Calculated properties

With r²SCAN+rVV10, we obtain for WC(101̄0) deposited on BeAl₂O₄(100) a d_min (film–substrate) of 1.97 Å and an interface dipole Δ of 0.967 eV.
Calculations on Mg(101̄0) deposited on GdAlO₃(100), lattice match 2 with r²SCAN+rVV10 yield a d_min (film–substrate) of 1.96 Å and an interface dipole Δ of 0.599 eV.
With r²SCAN with hybrid band edges, we obtain for amorphous Sr0.6Y0.4O1.2 on 4H-SiC (remark: a learned potential made the glass; this method failed a lab check: barrier for electrons) a CBO (insulator relative to the semiconductor) of -0.343 eV.
With r²SCAN+rVV10, we obtain for TiAl(001) deposited on Y₂O₃(110) (remark: this method failed a lab check: work of separation) an interfacial work of separation of 1.87 J/m^2.